First-principles data

TaGa [Cmcm, orthorhombic]; r2SCAN meta-GGA; smallest cell that fits ZnO(0001) within 2%: 109 Å²; strain at the best simple match to ZnO(0001): 7.6 %